First-principles data

According to HSE06, BiMoO4 (Cmcm) has a largest site-resolved magnetic moment of 0.27 μ_B and a volume magnetization μ_0M of 0.07 T.